Computed values

Crystal, Symmetry, Case, Functional, Remark, Transition level above valence band (+4/+3) [eV], Transition level below conduction band (+4/+3) [eV], Transition level above valence band (+3/+2) [eV], Transition level below conduction band (+3/+2) [eV], Transition level above valence band (+2/+1) [eV], Transition level below conduction band (+2/+1) [eV]
Ba3Nb2O2(PO4)4, P-1, "substitutional C on the O site, 2i site at (0.05, 0.19, 0.22)", HSE06, further charges may be stable, 1.98, 2.91, 2.25, 2.65, 2.76, 2.13